crystal; symmetry; system; theory; remark; ω_max(Γ) [cm^-1]
C₁₀H₂₀MgO₁₂; P1̄; pressurized to 0.5 GPa; PET-OMat-S+D3(BJ) (machine-learned potential); without LO-TO splitting; 3516
InMnSrP; P4/nmm; -; DFT (PBEsol); without LO-TO splitting; 383